Q: What does r2SCAN+D3(BJ) give for a (100) slab of Rh2O3(II)-type Ga2O3 (11.0 Å film)?
A: The ionization energy is 6.8 eV.

Q: What does DFT-HSE06 give for a (001) slab of NbMo2 (I4/mmm, No. 139) (14.3 Å film)?
A: The density of states within about 0.2 eV of the Fermi level is 0.913 states/eV per atom.

Task: estimate the DFT-r2SCAN result for Li_Cd in Sr2PbO4-type Cd2SnO4 (1 in 8).
Answer: substitution energy 0.6 eV

Task: estimate the EV93 result for the (110) surface of IrRh4 (I4/m) (4.2 Å film).
Answer: work function 4.0 eV

Task: estimate the SCAN+rVV10 result for LiVSe2 (R3m).
Answer: hole mass (harmonic mean over directions) 1.271 m_e

Q: What does DFT-PBEsol give for ScTi2Fe3 (P4/mmm, No. 123) (remark: without LO-TO splitting)?
A: The highest zone-center phonon is 358 cm⁻¹.

Q: What does DFT-r2SCAN give for a neutral P interstitial in In4N3P (Pm) (32-atom cell, from the pure elements)?
A: The formation energy is 2.2 eV.

Task: estimate the DFT-r2SCAN result for Zr4AuGe (P4/mcc, No. 124).
Answer: formation energy -0.6 eV per atom

Task: estimate the MACE-MPA-0 (machine-learned potential) result for Ba2Ag6In (P-3m1, No. 164) (remark: without LO-TO splitting).
Answer: highest zone-center phonon 115 cm⁻¹

Q: What does HSE06+D3(BJ) give for SnPt3S4Se4 (P-3m1, No. 164)?
A: The computed widest gap near the Fermi level is 0.912 eV and the computed gap between filled and empty levels is 0.912 eV.

Task: estimate the HISS result for a 2D sheet of ordered HfPtS1.5Se2.5.
Answer: computed widest gap near the Fermi level 1.642 eV and computed gap between filled and empty levels 1.642 eV

Task: estimate the DFT-HSE06 result for the (100) surface of MgPtGa3 (I4mm) (3.8 Å film) (remark: doubtful).
Answer: work function 3.6 eV